Computed values

tetracyanoethylene (P2₁/c, no. 14), at a pressure of 8 GPa
functional: HSE03
calculated band gap: 2.2 eV

SbNS2F6 (C2/m), at 2 GPa
functional: HSE06+D3
calculated band gap: 3.5 eV

Ti₄PbSiN₂ (P6̄m2, no. 187), lattice fixed to that of Ti₄SnSiN₂
functional: HSE06
calculated band gap: 0.0 eV

HfZr2C2 (P3m1)
functional: HSE06
calculated band gap: 0.0 eV